Simulation summary

Calculations on tetragonal lithium aluminum telluride (LiAlTe₂) [I4̄2d, No. 122] with B3LYP yield a static dielectric constant of 7.7. Calculations on Nd2Rh4Sn3 [Cmce] with r2SCAN meta-GGA yield a formation energy of -0.78 eV per atom. With HSE06 hybrid DFT, we obtain for Li2CdI4 [I-42m] a calculated least direct gap of 3.95 eV and a calculated band gap with spin-orbit coupling of 3.60 eV. Calculations on NaFeSnO4 [P21/c] with r2SCAN+U yield a magnetic moment of 0.00 μB per atom. Calculations on Ca5Cd2 [Ibam] with r2SCAN, for the best-conducting or the mean polarisation (remark: above a zero of ε1 at 3.61 eV that is too damped to count) yield an energy of the lowest plasmon for the best-conducting or the mean polarisation of 8.57 eV. Calculations on the (101̄3) facet of hexagonal molybdenum mononitride (MoN) [P6₃/mmc, No. 194] with r2SCAN meta-GGA yield a surface energy of 2.21 J/m². With r2SCAN meta-GGA, we obtain for half-Heusler SnCoNb an electronic permittivity of 21.96, a lowest optical vibration at Γ of 210 cm⁻¹, a highest vibration at Γ, with the longitudinal shift of 316 cm⁻¹ and a mean frequency of the polar vibrations of 251 cm⁻¹. Calculations on the (100) surface of Th5Rh2 [C2/c] with r2SCAN meta-GGA yield a surface energy of 1.27 J/m². Calculations on β-K2SO4-type rubidium molybdate (gap: G0W0, wavelength: 193, period: 100, width: 30, height: 150) with Meep, on r2SCAN+U with the gap of G₀W₀@r2SCAN yield a wire-grid extinction ratio at 193 nm of -0.1 dB and a wire-grid transmittance at 193 nm of 96 %. Calculations on monoclinic Mo₂Zr₂C₃(101) [C2/m, No. 12] with r2SCAN meta-GGA yield a work function of 3.71 eV. With r2SCAN+rVV10, we obtain for Sc2HfSe4 [Cmmm] a magnetic moment of 0.00 μB per atom. With r2SCAN meta-GGA, we obtain for orthorhombic Ga₂Sr₂O₅ [Pbca, No. 61] a bulk modulus of 80 GPa.